DFT results

Compound & System & Functional & Remark & Result \\
\hline
dissociation of adsorbed RuCl(CO) into adsorbed RuCl and CO on Al-terminated RuAl(100) with 5.6 preadsorbed C atoms per nm² & lateral cell area: 1.07 nm² & RPBE//rev-vdW-DF2 & this method puts whole depositions too far uphill; the surface itself rearranges; the layer rearranges into a higher form than its reference, and a lower one may exist & reaction energy (each species adsorbed separately) 0.11 eV \\
Cu2O(100) with 5.6 bridging OH per nm² (a model of copper's native oxide) & reaction O-H* + MoCl5 → O-MoCl4* + HCl at a full inhibitor layer of acetic acid (bound by AcOH + OH* → C2H3O2* + H2O; 5.6 per nm²), less one molecule per cell,, 1.43 nm² cell & HSE06-D3(BJ)//r2SCAN+rVV10 & not checked against measurements; the separated products may be too high & reaction energy (from the separated reactants to the separated products) -0.76 eV \\
Si(100)-(2×1), with one H on each dimer atom & etch step (*Ge)2(*GeH)SiH + H(g) → (*Ge)2SiH2 + *GeH• (H• breaking the Si-Ge dimer bond, from the Si side; Ge in place of three of the site's Si neighbours), 1.18 nm² cell & r2SCAN+rVV10 & not checked against measurements & reaction energy (from the separated reactants to the product) -1.44 eV \\
non-crystalline Al$_2$O$_3$ with 7.2 surface OH groups per square nanometer & reaction Hhfac → hfac* + H* (by O-H scission; Hhfac = hexafluoroacetylacetone (enol)), slab cell with a surface area of 1.11 nm² & ωB97M-V//r2SCAN+rVV10 & not checked against measurements; one patch of a glass that a learned potential made; the path is probably at a poor site; the slab has a lower form & reaction energy (from the separated reactants to the adsorbed products) -1.06 eV \\
bare TiN(100) & reaction Ru(chd)(CO)3 → RuC9H8O3* (in which its C bonds to the surface's N; Ru(chd)(CO)3 = tricarbonyl(1,3-cyclohexadiene)ruthenium), 1.16 nm² cell & r2SCAN+rVV10 & not checked against measurements & reaction energy (from the separated reactants to the adsorbed products) -1.43 eV \\
breakdown of CCHCH$_2$CCCHCHC already adsorbed on ruthenium (0001) into CCH$_2$CHC* and CCHCHC* & - & r2SCAN+rVV10//rev-vdW-DF2 & not checked against measurements & reaction energy (each species adsorbed separately) -0.59 eV \\
reaction ZrCl2* + H* → ZrCl* + HCl* on Si-terminated ZrSi2(021) (axes c < a < b) & - & rev-vdW-DF2 & this method puts whole depositions too far uphill & reaction energy (each species adsorbed separately) 2.06 eV \\
amorphous HfO2 with 6.7 OH per nm² & reaction [C6H5S]* + HfCp(NMe2)3 → NMe2* + [C6H5S]Hf(C5H5)(NMe2)2 (HfCp(NMe2)3 = (cyclopentadienyl)tris(dimethylamido)hafnium) at a full inhibitor layer of benzenethiol (bound by PhSH + OH* → C6H5S* + H2O; 4.2 per nm²), less one molecule per cell,, 1.19 nm² cell & rev-vdW-DF2//r2SCAN+rVV10 & not checked against measurements; one patch of a glass that a learned potential made & reaction energy (from the separated reactants to the adsorbed products) -0.55 eV; reaction energy (from the separated reactants to the separated products) -0.06 eV \\
amorphous-phase Si$_2$N$_2$O & reaction Si-N + HBr → Si-Br + H-N of one molecule with one Si-N bond, one typical site, r(Si–N) = 1.76 Å, CN of attacked Si = 1 O + 3 N, CN of leaving N = 3 Si, θ(Si–N–Si) = 134°, 139° from the reacting bond & r2SCAN on r2SCAN+rVV10 geometries & the same calculation in r2SCAN+rVV10 missed its lab check on reaction energies; a learned potential made the glass; the molecule splits at another bond first & reaction energy (from the free gas and the empty glass, negative if favourable) 2.39 eV \\
non-crystalline TiO$_2$ with 4.1 surface OH groups per square nanometer & reaction O-H* + MoO2Br2 → O-MoOBr2(OH)*, slab cell with a surface area of 1.46 nm² & rev-vdW-DF2//r2SCAN+rVV10 & not checked against measurements; one patch of a glass that a learned potential made & reaction energy (from the separated reactants to the adsorbed products) -0.93 eV \\
reaction W(Cp)* + O* → W* + cyclo[CH(O)CHCHCHCH]* on W(110) & - & rev-vdW-DF2 & this method puts whole depositions too far uphill & reaction energy (each species adsorbed separately) 1.45 eV \\
hydrogenated amorphous SiCN with 39 atomic percent hydrogen (simulated as Si$_{36}$N$_{22}$C$_{28}$H$_{54}$) & reaction Si-CH3 + CH3OH → Si-OCH3 + CH4 of one molecule with one Si-CH3 bond, one bond of length 1.86 Å, chosen for low product energy, between the attacked Si (bound to 1 H, 2 N and 1 C) and the departing C (bound to 3 H and 1 Si, at 105°, 107° and 120° to the bond) & r2SCAN+rVV10 & this method missed its lab check on reaction energies; the glass is a bond-switching model & reaction energy (from the free gas and the empty glass, with the by-product removed to the gas, negative if favourable) -1.56 eV \\
surface decomposition of CH$_3$N* to CH$_2$N* + H* on the Si termination of TiSi$_2$(111) in the C54 phase & - & optB88-vdW//rev-vdW-DF2 & not checked against measurements & reaction energy (each species adsorbed separately) 0.66 eV \\
reaction CCHCHCHCCHO* + O* → CCCHCHCCHO* + OH* on the Mo(111) surface & - & rev-vdW-DF2 & not checked against measurements & reaction energy (each species adsorbed separately) -0.08 eV \\
cyclo[C(CH$_2$CH$_3$)(O)CHCHCHCH]* → EtCp* + O* on Rh(111) & - & rev-vdW-DF2 & not checked against measurements & reaction energy (each species adsorbed separately) -1.02 eV \\
amorphous Si3N4 with 4.3 NH2 and 4.3 NH per nm² & reaction [C2H3O2]* + Hf(MeCp)2Me(OMe) → Me* + [C2H3O2]Hf(MeCp)2(OMe) (Hf(MeCp)2Me(OMe) = methoxo(methyl)bis(methylcyclopentadienyl)hafnium) at a full inhibitor layer of acetic acid (bound by AcOH + NH2* → C2H3O2* + NH3; 4.3 per nm²), 1.16 nm² cell & optB88-vdW//r2SCAN+rVV10 & not checked against measurements; its edge-sharing tetrahedra may be unusually reactive; one patch of a glass that a learned potential made; the slab has a lower form & reaction energy (from the separated reactants to the adsorbed products) -0.67 eV \\
Ge(111), with one Cl on each top Ge atom & etch step Cl2(g) → Cl (near the surface, with no covalent bond to it) + Cl (on its neighbour Ge), with the surface's Ge-Ge parted (the first reaction of Cl2 near the Ge-Ge back bond of (*Ge)3GeCl), 1.25 nm² cell & r2SCAN+rVV10 & not checked against measurements; its electronic state is in doubt & reaction energy (from the separated reactants to the product) 1.22 eV \\
reaction NH3* + Cl* → NH2* + HCl* on Ni/Si-terminated NiSi(010) (axes b < a < c) & - & optB88-vdW//rev-vdW-DF2 & not checked against measurements & reaction energy (each species adsorbed separately) 1.21 eV \\
reaction Al(C2H5)* → Al* + C2H5* on Al-terminated θ-CuAl2(001) & - & rev-vdW-DF2 & this method puts whole depositions too far uphill & reaction energy (each species adsorbed separately) -0.21 eV \\
surface reaction Al(CH$_3$CH(CH$_3$)O)I2(ads) → AlI$_2$(ads) + CH$_3$CH(CH$_3$)O(ads) on the Al termination of Al$_3$Ti(110) & - & rev-vdW-DF2 & this method puts whole depositions too far uphill & reaction energy (each species adsorbed separately) 0.41 eV \\
C$_2$H$_4$* dissociation to 2 CH$_2$* on the Si termination of Mo$_3$Si(110) & - & optB88-vdW//rev-vdW-DF2 & not checked against measurements & reaction energy (each species adsorbed separately) 0.20 eV \\
cleavage of fluorine from surface-bound MoF$_5$, with MoF$_4$ and F both staying adsorbed, on tetragonal MoSi$_2$(112) terminated by silicon & - & RPBE//rev-vdW-DF2 & this method puts whole depositions too far uphill & reaction energy (each species adsorbed separately) -1.08 eV \\
clean (111) facet of Cu & reaction [C4H9S]* + Hf(OiPr)4 → OiPr* + [C4H9S]Hf(OiPr)3* (Hf(OiPr)4 = tetraisopropoxohafnium) at a full inhibitor layer of butanethiol (bound by BuSH → C4H9S* + ½ H2; 6.1 per nm²), slab cell with a surface area of 1.48 nm² & rev-vdW-DF2//r2SCAN+rVV10 & not checked against measurements; a product has no bond to the surface, and might desorb; a surface atom is drawn up, over an unknown barrier; the separated products may be too high & reaction energy (from the separated reactants to the separated products) 4.24 eV \\
SiIOCH(CH$_2$N(CH$_3$)$_2$)(CH$_3$)_ad → dmap_ad + SiI_ad at the (111) surface of NiSi$_2$ (Si-terminated) & dmap: 1-dimethylamino-2-propoxide & r2SCAN+rVV10//rev-vdW-DF2 & not checked against measurements & reaction energy (each species adsorbed separately) -0.40 eV \\
SiCl$_2$F_ad → SiCl$_2$_ad + F_ad on RhSi(011) (MnP-type, Si-terminated, axes b < a < c) & - & RPBE//rev-vdW-DF2 & not checked against measurements & reaction energy (each species adsorbed separately) -0.62 eV \\
Nb(110) at a terrace loading of 0.8 F/nm² & etch step *NbF4 + *F → NbF5(g) (the Nb is an adatom, and takes F from the terrace), A = 1.23 nm² per surface cell & RPBE//r2SCAN+rVV10 & not checked against measurements; its electronic state is in doubt & reaction energy (to the adsorbed product in its lowest form found) 0.80 eV \\
amorphous Ta2O5 with 4.7 OH per nm² & reaction O-H* + Ru(EtCp)2 → O-Ru(EtCp)* + EtCpH (Ru(EtCp)2 = bis(ethylcyclopentadienyl)ruthenium) at a full inhibitor layer of trimethoxy(propyl)silane (bound by Si(nPr)(OMe)3 + H* → SiC5H13O2* + CH4O; 1.6 per nm²), less one molecule per cell,, 1.27 nm² cell & optB88-vdW//r2SCAN+rVV10 & not checked against measurements; one patch of a glass that a learned potential made; the slab has a lower form & reaction energy (from the separated reactants to the adsorbed products) -0.78 eV; reaction energy (from the separated reactants to the separated products) 1.41 eV \\
reaction CH$_3$N(CH$_3$)CH$_2$CN(CH$_3$)CH$_3$* + O* → CH$_3$N(CH$_2$)CH$_2$CN(CH$_3$)CH$_3$* + OH* on the Ni(111) surface & - & r2SCAN+rVV10//rev-vdW-DF2 & not checked against measurements & reaction energy (each species adsorbed separately) -0.02 eV \\
hydroxylated m-ZrO$_2$(-111) with 4.5 bridging OH/nm² & reaction C4H12NSi* + H2 → C4H13NSi + H* at a full inhibitor layer of bis(dimethylamino)dimethylsilane (bound by SiMe2(NMe2)2 + H* → SiC4H12N* + C2H7N; 2.3 per nm²), slab cell with a surface area of 1.33 nm² & rev-vdW-DF2//r2SCAN+rVV10 & r2SCAN+rVV10 missed its lab check on layers' densities and losses & reaction energy (from the separated reactants to the separated products) 1.95 eV \\
CH$_3$OH* → CH$_3$* + OH* on the Mo/N-terminated β-Mo$_2$N(001) surface & - & optB88-vdW//rev-vdW-DF2 & not checked against measurements & reaction energy (each species adsorbed separately) -1.01 eV \\
P2O5-SiO2 glass with an atomic ratio Si:P of 8:1 (model composition Si$_{32}$P$_4$O$_{74}$) & reaction Si-O + HBr → Si-Br + H-O of one molecule with one Si-O bond, breaking one 1.63 Å bond, chosen for its low saddle-point energy, between an attacked Si with 4 O ligands and a leaving O linking 2 Si at an angle of 127° & rev-vdW-DF2 on r2SCAN+rVV10 geometries & the same calculation in r2SCAN+rVV10 missed its lab check on reaction energies; the glass is a bond-switching model & reaction energy (from the free gas and the empty glass, negative if favourable) 0.37 eV \\
amorphous WO$_3$ with 4.1 × 10¹⁴ OH/cm² (model of W native oxide) & reaction O-H* + Ru(PhEt)(Et-chd) → O-Ru(Et-chd)(PhEt·H)* (Ru(PhEt)(Et-chd) = (1-ethyl-1,4-cyclohexadiene)(ethylbenzene)ruthenium), slab cell with a surface area of 1.46 nm² & HSE06-D3(BJ)//r2SCAN+rVV10 & not checked against measurements; its electronic state is in doubt; one patch of a glass that a learned potential made; the path runs on past a lower product & reaction energy (from the separated reactants to the adsorbed products) -1.32 eV \\